DFT results

crystal  space group  system  functional  remark  result
amorphous InGaZnO4 (cooled at 270 K/ps)  -  O atom (neighbours Zn at 1.86 Å (which has 3 O), Ga at 1.92 Å (4 O), Zn at 2.14 Å (5 O), In at 2.27 Å (5 O); 3.47 Å from the defect) at an O vacancy (charge +2; the missing O was bonded to 1 In and 2 Zn; nearest metals Zn at 2.6 Å, Zn at 2.7 Å, In at 3.1 Å, Zn at 3.5 Å and Ga at 3.6 Å)  HSE06 ΔSCF on r²SCAN geometries  not checked against measurements; a learned potential made the glass; includes a lasting rearrangement of the glass; without the cell's charged background, about 0.2 eV higher per unit of positive charge  oxygen 1s core-level binding energy minus its mean value in the film without defects 1.03 eV
monoclinic HfO2(001) on amorphous SiO2  -  O atom (bonded to 1 Si at 1.69 Å and 2 Hf at 2.06 to 2.15 Å; 1.9 Å from the defect's centre; 0.2 Å into the monoclinic HfO2 from the interface) at an O vacancy (charge 0; 0.2 Å into the monoclinic HfO2 from the interface) in a stack  HSE06 ΔSCF  atoms' shifts narrowly missed their lab check; one small model of the interface  defect-induced shift in the O 1s binding energy of the same atom -0.16 eV
monoclinic ZrO2  P21/c  Si on Zr's site next to interstitial H, charge -1, atom: O with 3 Zr at 2.08 to 2.13 Å, 2.1 Å from the defect  HSE06 ΔSCF on r²SCAN geometries  such values missed their lab check  O 1s binding energy shift with respect to the corresponding site in the pristine bulk -0.88 eV; O 1s core-level binding energy shift relative to the average over O sites in the perfect crystal -0.63 eV
amorphous Ga-Zn oxide (Ga:Zn = 5:1)  -  O atom (neighbours Ga at 1.86 Å (which has 4 O), Ga at 1.87 Å (5 O), Ga at 1.87 Å (5 O)), defect-free, quenched sample 1  HSE06 ΔSCF on r²SCAN geometries  not checked against measurements; a learned potential made the glass  oxygen 1s core-level binding energy minus its mean value in the film without defects 0.63 eV
non-crystalline HfO2 layer over a non-crystalline InGaZnO4 underlayer  -  O atom (bonded to 1 Ga at 1.83 Å and 2 In at 2.02 to 2.21 Å; 2.8 Å from the defect's centre; 5.1 Å into the amorphous InGaZnO4 from the interface) at an O vacancy (charge +2; 5.2 Å into the amorphous InGaZnO4 from the interface) in a stack  PBEsol ΔSCF on HSE06 geometries  atoms' shifts narrowly missed their lab check; one small model of the interface; includes a wider rearrangement of the stack; atoms move off their sites  O 1s XPS peak shift toward higher binding energy from the average position inside the amorphous InGaZnO4 before the defect is introduced 0.10 eV; O 1s initial-state shift with respect to the average binding energy in the interior of the amorphous InGaZnO4 without the defect 0.11 eV; screening contribution to the O 1s binding-energy shift with respect to the average inside the a-InGaZnO4 without the defect -0.01 eV
bare (110)-oriented tungsten surface  -  O atom (bonded to H and C, and to W of the surface) of intact adsorbed acetic acid, surface concentration Γ = 0.88 nm⁻²  RPBE ΔSCF on r²SCAN+rVV10 geometries  not checked against measurements; at best metastable, as a reacted form is lower  O 1s CLS with the bare substrate's work function added, vs. gaseous AcOH (O site bonded to H and C) -1.99 eV
amorphous In-Zn-O with In:Zn = 1:3  -  O atom (neighbours Zn at 1.98 Å (which has 3 O), Zn at 1.98 Å (4 O), Zn at 2.00 Å (4 O), In at 2.13 Å (6 O); 3.24 Å from the defect) at interstitial H (charge -1; as H on metal; nearest metals Zn at 1.6 Å, Zn at 1.7 Å, Zn at 2.6 Å, Zn at 2.6 Å and Zn at 2.8 Å)  LAK ΔSCF on r²SCAN geometries  not checked against measurements; a learned potential made the glass; usually not the lowest form at this charge; includes a lasting rearrangement of the glass; without the cell's charged background, about 0.2 eV higher per unit of positive charge  oxygen 1s core-level binding energy minus its mean value in the film without defects 0.59 eV
wurtzite OZn  -  Os-on-Zn substitution, charge +2, atom: O with 1 Os at 1.91 Å and 3 Zn at 2.06 to 2.11 Å, 1.9 Å from the defect  HSE06 ΔSCF on r²SCAN geometries  such values missed their lab check  E_B(O 1s) − E_B(O 1s, perfect crystal) 1.82 eV
monoclinic HfO2(010) between TiN(001) electrodes with 3.7 more O per nm²  -  O atom (bonded to 4 Hf at 2.09 to 2.50 Å; 4.6 Å into the monoclinic HfO2(010) from the electrode's outer plane) in a stack  PBEsol ΔSCF on r²SCAN geometries  atoms' shifts narrowly missed their lab check; one small model of the interface; the shift's zero is unsure by a few tenths of an eV  O 1s BE shift (reference: mean peak position in monoclinic HfO2(010), 3–5.5 Å from the metal) 0.06 eV; ΔE_init(O 1s) relative to the mean binding energy 3–5.5 Å from the metal in monoclinic HfO2(010) 0.04 eV; contribution of final-state effects to the oxygen 1s core-level shift, measured from the mean line of atoms lying 3 to 5.5 Å from the metal in monoclinic HfO2(010) 0.02 eV
a-SiO2 with OH coverage of 4.1 nm⁻²  -  O atom (in CO2; bonded to C) of reacted CO2 (inserted into a surface Si-O bond), surface concentration Γ = 0.69 nm⁻²  PBEsol ΔSCF on r²SCAN+rVV10 geometries  not checked against measurements; one small patch, and a learned potential made the glass; the surface is metastable, as it has a lower form; other products may be lower  O 1s core-level shift (CLS) from the line of O bound to C in gas-phase CO2 -3.05 eV
hydroxylated monoclinic HfO2(-111), with 2.3 terminal OH and 2.3 bridging OH per nm²  -  O atom (in C5MoO5; bonded to C; O-C 1.14 Å; one of 2 alike) of the adsorbed product of the step Mo(CO)6 → Mo(CO)5* + CO, coverage 0.76 per nm²  HSE06 ΔSCF on r²SCAN+rVV10 geometries  not checked against measurements; the product may have lower forms  core-level O 1s binding-energy shift (relative to O bonded to C in gaseous hexacarbonylmolybdenum) -1.09 eV
alpha-Al2O3  R-3c  Bi on Al's site, charge 0, atom: O with 3 Al at 1.80 to 1.93 Å, 1 Bi at 2.15 Å and 1 O at 2.30 Å, 2.1 Å from the defect  PBEsol ΔSCF on r²SCAN geometries  such values missed their lab check  E_B(O 1s) − E_B(O 1s, perfect crystal) -0.56 eV
amorphous In-Ga-O with In:Ga = 1:5  -  O atom (neighbours Ga at 2.00 Å (which has 3 O), Ga at 2.04 Å (5 O), Ga at 2.05 Å (4 O), In at 2.21 Å (5 O); 2.58 Å from the defect) at an O vacancy holding one H (charge +1; as H on metal; the missing O was bonded to 3 Ga; nearest metals Ga at 2.0 Å, Ga at 2.2 Å, Ga at 2.7 Å, Ga at 3.0 Å and Ga at 3.3 Å)  LAK ΔSCF on r²SCAN geometries  not checked against measurements; a learned potential made the glass; includes a lasting rearrangement of the glass; without the cell's charged background, about 0.2 eV higher per unit of positive charge  oxygen 1s core-level binding energy minus its mean value in the film without defects 0.53 eV
HfO2/nitrided SiO2/Si(001)  -  O atom (bonded to 2 Si at 1.61 to 1.64 Å with an angle of 129°; 3.1 Å into the amorphous SiO2 from the Si/SiO2 interface at the channel's lower face) in a stack  r²SCAN ΔSCF on HSE06 geometries  atoms' shifts narrowly missed their lab check; one small model of the interface  O 1s core-level shift relative to the mean binding energy inside the amorphous SiO2 on the channel's top face 0.16 eV
non-crystalline HfO2 layer over a non-crystalline In3GaZn2O8 underlayer  -  O atom (bonded to 1 Ga at 1.90 Å, 1 Hf at 2.11 Å and 2 In at 2.22 to 2.29 Å; 2.4 Å from the defect's centre; 1.2 Å into the amorphous In3GaZn2O8 from the interface) at an O vacancy (charge 0; 1.6 Å into the amorphous In3GaZn2O8 from the interface) in a stack  PBEsol ΔSCF on HSE06 geometries  atoms' shifts narrowly missed their lab check; one small model of the interface  O 1s XPS peak shift toward higher binding energy from the average position inside the amorphous In3GaZn2O8 before the defect is introduced 0.33 eV; O 1s initial-state shift with respect to the average binding energy in the interior of the amorphous In3GaZn2O8 without the defect 0.48 eV; screening contribution to the O 1s binding-energy shift with respect to the average inside the a-In3GaZn2O8 without the defect -0.15 eV
amorphous In-Ga-Zn-O (In:Ga:Zn = 1:1:2)  -  O atom (neighbours Ga at 1.88 Å (which has 5 O), In at 2.04 Å (5 O), In at 2.18 Å (4 O); 3.87 Å from the defect) at an O vacancy holding one H (charge -1; as H on metal; the missing O was bonded to 1 In, 1 Ga and 2 Zn; nearest metals In at 1.7 Å, In at 2.1 Å, Zn at 2.2 Å, Ga at 2.7 Å and Zn at 3.2 Å)  r²SCAN ΔSCF  not checked against measurements; a learned potential made the glass; metals trap two of the electrons, and in HSE06 such forms are almost never as stable as charge +1; includes a lasting rearrangement of the glass; without the cell's charged background, about 0.2 eV higher per unit of positive charge  oxygen 1s core-level binding energy minus its mean value in the film without defects -0.46 eV
non-crystalline ZrO2 layer over a non-crystalline Al2O3 underlayer  -  O atom (bonded to 2 Al at 1.73 to 1.76 Å with an angle of 115°; 3.3 Å from the defect's centre; 4.7 Å into the amorphous Al2O3 from the interface) at an O vacancy (charge 0; 5.2 Å into the amorphous Al2O3 from the interface) in a stack  HSE06 ΔSCF  atoms' shifts narrowly missed their lab check; one small model of the interface  defect-induced shift in the O 1s binding energy of the same atom -0.05 eV
amorphous In-Ga-Zn oxide (In:Ga:Zn = 3:2:1)  -  O atom (of those within 4 Å) whose 1s level changes most at an O vacancy (charge +2)  LAK ΔSCF on r²SCAN geometries  not checked against measurements; a learned potential made the glass; without the cell's charged background, about 0.2 eV higher per unit of positive charge; some sites include a lasting rearrangement of the glass  avg. ΔBE(O 1s) (8 sites, vs. mean O BE of the defect-free film) 0.05 eV; E_b(O 1s, lowest of 8 sites) − E_b(O 1s, defect-free film mean) -0.65 eV; maximum ΔE_B(O 1s) over 8 sites, referenced to the mean for O in the defect-free film 0.81 eV
amorphous In-Ga oxide (In:Ga = 1:1)  -  O atom (neighbours Ga at 1.89 Å (which has 5 O), Ga at 1.92 Å (4 O), In at 2.26 Å (6 O), In at 2.26 Å (5 O)), defect-free, quenched sample 4  HSE06 ΔSCF on r²SCAN geometries  not checked against measurements; a learned potential made the glass  oxygen 1s core-level binding energy minus its mean value in the film without defects 0.83 eV
pristine TiN(100)  -  O atom (bonded to C, and to Ti of the surface) of intact adsorbed acetone, surface concentration Γ = 0.86 nm⁻²  PBEsol ΔSCF on r²SCAN+rVV10 geometries  not checked against measurements  core-level O 1s binding-energy shift (relative to O bonded to C in gaseous acetone, after adding the adsorbate-free surface's work function) -4.42 eV
SiO2 film on the Si(111) substrate  -  O atom (bonded to 2 Si at 1.62 to 1.64 Å with an angle of 120°; 1.6 Å from the defect's centre; 4.4 Å into the amorphous SiO2 from the interface) at a Si dangling bond (backed by three O) (charge 0; spin moment 1 μB; 4.8 Å into the amorphous SiO2 from the interface) in a stack  HSE06 ΔSCF  atoms' shifts narrowly missed their lab check; one small model of the interface; the mean of any spin-split line  defect-induced shift in the O 1s binding energy of the same atom -0.11 eV
o-Hf0.5Zr0.5O2(100) on a-SiO2  -  O atom (bonded to 2 Si at 1.67 to 1.70 Å, 1 Zr at 2.48 Å and 1 Hf at 2.53 Å; 0.3 Å into the amorphous SiO2 from the interface) in a stack  HSE06 ΔSCF  atoms' shifts narrowly missed their lab check; one small model of the interface; the alloy is an ordered stand-in; includes this model's interface dipole  O 1s core-level shift relative to the mean binding energy inside orthorhombic Hf0.5Zr0.5O2 2.56 eV
Al2O3 film on the Ge(001) substrate  -  O atom (bonded to 3 Al at 1.76 to 1.89 Å; 4.9 Å into the amorphous Al2O3 from the interface) in a stack  HSE06 ΔSCF  atoms' shifts narrowly missed their lab check; one small model of the interface  core-level shift (CLS) of O 1s from its mean binding energy at interior sites of the amorphous Al2O3 0.10 eV
amorphous In-Ga-Zn-O (In:Ga:Zn = 2:2:1)  -  O atom (neighbours Ga at 1.86 Å (which has 4 O), Ga at 1.88 Å (4 O), In at 2.18 Å (5 O)), defect-free quenched configuration #6  r²SCAN ΔSCF  not checked against measurements; a learned potential made the glass  oxygen 1s core-level binding energy minus its mean value in the film without defects 0.22 eV